Q: What does RPBE//rev-vdW-DF2 give for CH2NH adsorbed on the Co/Si-terminated CoSi(100) surface (remark: the same calculation in rev-vdW-DF2 missed its lab check on binding energies)?
A: The harmonic free energy of adsorption at 10 Pa (200 °C) is 0.15 eV, the harmonic free energy of adsorption at 10 Pa (300 °C) is 0.42 eV and the harmonic free energy of adsorption at 10 Pa (400 °C) is 0.69 eV.

Task: estimate the RPBE//rev-vdW-DF2 result for CH2CHCHCCCH2 adsorbed on Al/Ir-terminated IrAl(110) (remark: the same calculation in rev-vdW-DF2 missed its lab check on binding energies).
Answer: harmonic free energy of adsorption at 10 Pa (200 °C) -0.21 eV, harmonic free energy of adsorption at 10 Pa (300 °C) 0.12 eV and harmonic free energy of adsorption at 10 Pa (400 °C) 0.45 eV

Q: What does rev-vdW-DF2 give for adsorbed cyclo[CH(CH2CH3)CH2CH2CH2CH2] on the Si-terminated NiSi2(111) surface (remark: this method missed its lab check on binding energies)?
A: The harmonic free energy of adsorption at 10 Pa (200 °C) is 0.72 eV, the harmonic free energy of adsorption at 10 Pa (300 °C) is 0.97 eV and the harmonic free energy of adsorption at 10 Pa (400 °C) is 1.22 eV.

Task: estimate the r2SCAN+rVV10//rev-vdW-DF2 result for CH3CH2CH2CH3 adspecies on the Al termination of CuAl2(001) (theta phase) (remark: the same calculation in rev-vdW-DF2 missed its lab check on binding energies).
Answer: harmonic free energy of adsorption at 10 Pa (200 °C) 0.76 eV, harmonic free energy of adsorption at 10 Pa (300 °C) 0.98 eV and harmonic free energy of adsorption at 10 Pa (400 °C) 1.19 eV

Task: estimate the rev-vdW-DF2 result for SiH(CH3)3 on the (0001) surface of cobalt (remark: this method missed its lab check on binding energies; some starts fell apart, so it may be short-lived).
Answer: harmonic free energy of adsorption at 10 Pa (200 °C) 0.68 eV, harmonic free energy of adsorption at 10 Pa (300 °C) 0.90 eV and harmonic free energy of adsorption at 10 Pa (400 °C) 1.11 eV

Q: What does optB88-vdW//rev-vdW-DF2 give for Al(CH3CH(CH2)CH3)2I adsorbed on a (110)-oriented, aluminum-terminated Al3Ta substrate (remark: the same calculation in rev-vdW-DF2 missed its lab check on binding energies; some starts fell apart, so it may be short-lived)?
A: The harmonic free energy of adsorption at 10 Pa (200 °C) is -0.21 eV, the harmonic free energy of adsorption at 10 Pa (300 °C) is 0.09 eV and the harmonic free energy of adsorption at 10 Pa (400 °C) is 0.39 eV.

Task: estimate the rev-vdW-DF2 result for CpH adsorbed on Si-terminated TaSi2(10-12) (remark: this method missed its lab check on binding energies).
Answer: harmonic free energy of adsorption at 10 Pa (200 °C) 0.12 eV, harmonic free energy of adsorption at 10 Pa (300 °C) 0.41 eV and harmonic free energy of adsorption at 10 Pa (400 °C) 0.69 eV

Task: estimate the r2SCAN+rVV10//rev-vdW-DF2 result for RhCl(PF3)2 on the (111) surface of rhodium (remark: the same calculation in rev-vdW-DF2 missed its lab check on binding energies; the slab's lower magnetic state isn't used).
Answer: harmonic free energy of adsorption at 10 Pa (200 °C) -2.42 eV, harmonic free energy of adsorption at 10 Pa (300 °C) -2.13 eV and harmonic free energy of adsorption at 10 Pa (400 °C) -1.85 eV

Q: What does optB88-vdW//rev-vdW-DF2 give for CH3Cl on a ScSi(010) surface terminated by both Sc and Si atoms (indexed with c < a < b) (remark: the same calculation in rev-vdW-DF2 missed its lab check on binding energies; the program warned about an electronic state)?
A: The harmonic free energy of adsorption at 10 Pa (200 °C) is 0.39 eV, the harmonic free energy of adsorption at 10 Pa (300 °C) is 0.60 eV and the harmonic free energy of adsorption at 10 Pa (400 °C) is 0.81 eV.

Task: estimate the RPBE//rev-vdW-DF2 result for single-atom F adsorbate on the W(110) facet (remark: the same calculation in rev-vdW-DF2 missed its lab check on binding energies).
Answer: harmonic free energy of adsorption at 10 Pa (200 °C) -3.53 eV, harmonic free energy of adsorption at 10 Pa (300 °C) -3.32 eV and harmonic free energy of adsorption at 10 Pa (400 °C) -3.11 eV

Q: What does rev-vdW-DF2 give for SiHCl3 adsorbed on Si-terminated tetragonal MoSi2(112) (remark: this method missed its lab check on binding energies)?
A: The harmonic free energy of adsorption at 10 Pa (200 °C) is 0.79 eV, the harmonic free energy of adsorption at 10 Pa (300 °C) is 1.03 eV and the harmonic free energy of adsorption at 10 Pa (400 °C) is 1.26 eV.

Task: estimate the RPBE//rev-vdW-DF2 result for H2O adsorbed on Ni-terminated δ-Ni2Si(100) (axes b < a < c) (remark: the same calculation in rev-vdW-DF2 missed its lab check on binding energies).
Answer: harmonic free energy of adsorption at 10 Pa (200 °C) 0.73 eV, harmonic free energy of adsorption at 10 Pa (300 °C) 0.93 eV and harmonic free energy of adsorption at 10 Pa (400 °C) 1.13 eV

Task: estimate the rev-vdW-DF2 result for SiCl2 on the (111) surface of nickel (remark: this method missed its lab check on binding energies).
Answer: harmonic free energy of adsorption at 10 Pa (200 °C) -1.58 eV, harmonic free energy of adsorption at 10 Pa (300 °C) -1.33 eV and harmonic free energy of adsorption at 10 Pa (400 °C) -1.08 eV

Task: estimate the rev-vdW-DF2 result for N2 adsorbate on PtSi(011) with Si termination, indexed with axes b < a < c (remark: this method missed its lab check on binding energies).
Answer: harmonic free energy of adsorption at 10 Pa (200 °C) 0.76 eV, harmonic free energy of adsorption at 10 Pa (300 °C) 0.93 eV and harmonic free energy of adsorption at 10 Pa (400 °C) 1.10 eV

Q: What does RPBE//rev-vdW-DF2 give for CH3Cl/C54-TiSi2(131) (Si/Ti-terminated, axis convention a < b < c) (remark: the same calculation in rev-vdW-DF2 missed its lab check on binding energies)?
A: The harmonic free energy of adsorption at 10 Pa (200 °C) is 0.75 eV, the harmonic free energy of adsorption at 10 Pa (300 °C) is 0.96 eV and the harmonic free energy of adsorption at 10 Pa (400 °C) is 1.18 eV.

Q: What does rev-vdW-DF2 give for NHNH on the (111) surface of copper (remark: this method missed its lab check on binding energies)?
A: The harmonic free energy of adsorption at 10 Pa (200 °C) is 0.28 eV, the harmonic free energy of adsorption at 10 Pa (300 °C) is 0.53 eV and the harmonic free energy of adsorption at 10 Pa (400 °C) is 0.77 eV.

Task: estimate the optB88-vdW//rev-vdW-DF2 result for CH3NHCH2CH2N(CH3)CH3 adsorbed on Si-terminated CoSi2(111) (remark: the same calculation in rev-vdW-DF2 missed its lab check on binding energies).
Answer: harmonic free energy of adsorption at 10 Pa (200 °C) -0.18 eV, harmonic free energy of adsorption at 10 Pa (300 °C) 0.13 eV and harmonic free energy of adsorption at 10 Pa (400 °C) 0.44 eV

Task: estimate the RPBE//rev-vdW-DF2 result for CH2CCHCCH adsorbed on the Al/Ni-terminated NiAl(110) surface (remark: the same calculation in rev-vdW-DF2 missed its lab check on binding energies).
Answer: harmonic free energy of adsorption at 10 Pa (200 °C) 0.00 eV, harmonic free energy of adsorption at 10 Pa (300 °C) 0.32 eV and harmonic free energy of adsorption at 10 Pa (400 °C) 0.64 eV

Task: estimate the rev-vdW-DF2 result for adsorbed CH3NCH2 on the silicon-terminated (210) surface of HfSi (indexed with b < c < a) (remark: this method missed its lab check on binding energies).
Answer: harmonic free energy of adsorption at 10 Pa (200 °C) -0.34 eV, harmonic free energy of adsorption at 10 Pa (300 °C) -0.06 eV and harmonic free energy of adsorption at 10 Pa (400 °C) 0.21 eV

Q: What does optB88-vdW//rev-vdW-DF2 give for Ir(acac)(CO)2(ads) on Ir(211) (acac: acetylacetonate) (remark: the same calculation in rev-vdW-DF2 missed its lab check on binding energies)?
A: The harmonic free energy of adsorption at 10 Pa (200 °C) is -2.87 eV, the harmonic free energy of adsorption at 10 Pa (300 °C) is -2.58 eV and the harmonic free energy of adsorption at 10 Pa (400 °C) is -2.29 eV.

Q: What does r2SCAN+rVV10//rev-vdW-DF2 give for BCl3 adsorbed on Mo(110) (remark: the same calculation in rev-vdW-DF2 missed its lab check on binding energies)?
A: The harmonic free energy of adsorption at 10 Pa (200 °C) is -1.14 eV, the harmonic free energy of adsorption at 10 Pa (300 °C) is -0.89 eV and the harmonic free energy of adsorption at 10 Pa (400 °C) is -0.64 eV.

Q: What does optB88-vdW//rev-vdW-DF2 give for HCl adsorbed on Ru(0001) (remark: the same calculation in rev-vdW-DF2 missed its lab check on binding energies; some starts fell apart, so it may be short-lived)?
A: The harmonic free energy of adsorption at 10 Pa (200 °C) is 0.60 eV, the harmonic free energy of adsorption at 10 Pa (300 °C) is 0.79 eV and the harmonic free energy of adsorption at 10 Pa (400 °C) is 0.98 eV.

Q: What does RPBE//rev-vdW-DF2 give for MoOCl3 adsorbed on the Si-terminated Mo3Si(110) surface (remark: the same calculation in rev-vdW-DF2 missed its lab check on binding energies)?
A: The harmonic free energy of adsorption at 10 Pa (200 °C) is 0.40 eV, the harmonic free energy of adsorption at 10 Pa (300 °C) is 0.72 eV and the harmonic free energy of adsorption at 10 Pa (400 °C) is 1.03 eV.

Task: estimate the r2SCAN+rVV10//rev-vdW-DF2 result for MoO2Cl bound to the (001) face of β-Mo2N terminated by both molybdenum and nitrogen (remark: the same calculation in rev-vdW-DF2 missed its lab check on binding energies).
Answer: harmonic free energy of adsorption at 10 Pa (200 °C) -4.25 eV, harmonic free energy of adsorption at 10 Pa (300 °C) -3.95 eV and harmonic free energy of adsorption at 10 Pa (400 °C) -3.64 eV